First-principles data

| Compound | System | Method | Remark | Defect-induced increase in the s-electron population of the atom's sphere |
|---|---|---|---|---|
| amorphous gallium-zinc oxide (1:1 Ga:Zn) | Zn atom (with a share of the trapped electrons; neighbours O at 1.92, 1.99 and 2.00 Å; nearest metal Zn at 2.55 Å; 1.64 Å from the defect) at an O vacancy (charge 0; the missing O was bonded to 1 Ga and 3 Zn; nearest metals Zn at 1.6 Å, Zn at 1.6 Å, Zn at 1.9 Å, Ga at 2.2 Å and Ga at 3.2 Å) | r²SCAN | a learned potential made the glass | 0.05 |